Crystal  Space group  System  Method  Remark  Result
SiCl2I2/t-MoSi2(112) (Si-terminated)  -  -  detailed balance with unit sticking on rev-vdW-DF2  this method missed its lab check on binding energies; an adsorbate has partly split  common logarithm of the desorption rate coefficient k_des in s⁻¹ at 200 °C 6.7; common logarithm of the desorption rate coefficient k_des in s⁻¹ at 300 °C 8.3; common logarithm of the desorption rate coefficient k_des in s⁻¹ at 400 °C 9.4
yttrium-doped wurtzite Al0.67Sc0.33N (16.7% of cation sites)  -  (0001) film, equibiaxial strain -1%, one SQS realization, cell contents Al24Sc16Y8N48  r²SCAN  the same calculation in r2SCAN+rVV10 missed its lab check  thickness-extensional coupling factor squared, k_t² 20.8 %
near-interface oxygen vacancy in a-SiO2/a-InGaZnO4, structural model 2  -  0.5 Å into the amorphous SiO2 from interface 2, total charge +2, reaction: H in the O vacancy + H on a nearby anion → the vacancy + H2  r²SCAN  one path at one site in one model; not checked against measurements  reverse barrier 0.67 eV
orthorhombic ScNiGa2  #63  at the r2SCAN equilibrium geometry, lattice constants ordered a < c < b  LAK  -  product of bulk resistivity and electron mean free path for current along a, with constant mean free path 11.4 ×10⁻¹⁶ Ω m²; ρλ along the b axis at constant λ 18.3 ×10⁻¹⁶ Ω m²; ρ₀λ product along c (constant mean free path approximation) 19.7 ×10⁻¹⁶ Ω m²; ρ·λ (constant-MFP model, with ρ taken as 3/Tr σ) 15.5 ×10⁻¹⁶ Ω m²